Simulation summary

Compound; Case; Theory; Remark; Shortest B-Mo distance from the solute [Å]; q_Bader of the B solute [e]
boron at the coincidence-lattice interface of molybdenum (110) with the (0001) face of β-phase Si3N4; minimum-energy site, areal solute density 1/1.05 nm⁻², commensurate 15:2 surface cells, θ = 19.5°, ε(Si3N4) = 3.6%, 1.5%; DFT-r2SCAN; an idealized interface, with no sites tried inside the Si3N4; 2.07; -1.07